r2SCAN fit to orders, Monte Carlo predicts that MnCr₂Se₄ (Fd3̄m) (transition: Curie) has a T_C (energy-mapping method) of 194 K.